Simulation summary

Q: What does DFT-r2SCAN give for La<sub>5</sub>PtSi<sub>4</sub> (lanthanum platinum silicide) (Cmcm, #63)?
A: The formation enthalpy is -0.89 eV atom⁻¹.

Task: estimate the DFT-r2SCAN result for Ag<sub>2</sub>SiTe<sub>3</sub> (Imm2, #44).
Answer: net magnetization 0.00 μB/atom

Task: estimate the DFT-HSE06 result for Na<sub>2</sub>LuSbTe<sub>4</sub> (P2/m, #10).
Answer: computed E<sub>g</sub> (direct) 1.66 eV

Task: estimate the r2SCAN+U result for Ba<sub>2</sub>NiF<sub>6</sub> (barium nickel fluoride) (I4/mmm, #139).
Answer: D<sub>calc</sub> 5.54 g/cm3 and E<sub>compound</sub> − E<sub>competing</sub> phases -1 meV atom⁻¹